DFT results

We ran r2SCAN meta-GGA on BrClLi2 (space group P4/mmm, No. 123) and found that its ω_max(Γ) of the simulation cell is 266.8 1/cm and its mixing enthalpy with respect to Fm-3m LiCl and Fm-3m LiBr is 15.77 meV atom⁻¹. When AlGaIn2O6 (space group R3, No. 146) is calculated with r2SCAN meta-GGA, the ω_max(Γ) of the simulation cell is 677.0 1/cm and the mixing enthalpy with respect to R3c InGaO3 and R3c InAlO3 is 3.415 meV atom⁻¹. We ran DFT (PBEsol) on AsIn4Sb3 (space group P-43m, No. 215) (remark: doubtful) and found that its ω_max(Γ) of the simulation cell is 189.9 1/cm. When Sc2InY3Al6N12 (space group P31m) is calculated with PET-OMAD-S+D3(BJ) (machine-learned potential), the ω_max(Γ) of the simulation cell is 794.2 1/cm and the mixing enthalpy with respect to P3m1 InYAl2N4 and P3m1 ScYAl2N4 is 4.864 meV atom⁻¹. When O8Te2Zr (space group P-3m1, No. 164) is calculated with PET-OMAD-S+D3(BJ) (machine-learned potential), the ω_max(Γ) of the simulation cell is 947.4 1/cm. We ran PET-OMAD-S (machine-learned potential) on Br2ClCs2I3Sn (space group Fmm2, No. 42) and found that its ω_max(Γ) of the simulation cell is 259.8 1/cm and its mixing enthalpy with respect to Fmm2 Cs2SnCl3I3 and Fmm2 Cs2SnBr3I3 is 0.406 meV atom⁻¹. When Ge2PbSi (space group P-4m2, No. 115) is calculated with PET-OMAD-S (machine-learned potential), the ω_max(Γ) of the simulation cell is 345.4 1/cm and the mixing enthalpy with respect to F-43m SiGe and F-43m PbGe is 67.59 meV atom⁻¹. When a sheet of AlGaN2 is calculated with PET-OMat-S (machine-learned potential), the ω_max(Γ) of the simulation cell is 862.8 1/cm. When ZrTi2Ta2N5 (space group Immm) is calculated with PET-OMat-S (machine-learned potential), the ω_max(Γ) of the simulation cell is 572.9 1/cm. When spinel Al2MgS4 is calculated with DFT (PBE), the ω_max(Γ) of the simulation cell is 411.3 1/cm. When Ag3CuIn3Sn (space group Pmm2, No. 25) is calculated with PET-OMat-S (machine-learned potential), the ω_max(Γ) of the simulation cell is 155.6 1/cm and the mixing enthalpy with respect to Pmm2 Cu4In3Sn and Pmm2 Ag4In3Sn is 19.43 meV atom⁻¹. We ran DFT (PBE) on GeHfO4 (space group F222, No. 22) and found that its ω_max(Γ) of the simulation cell is 826.8 1/cm.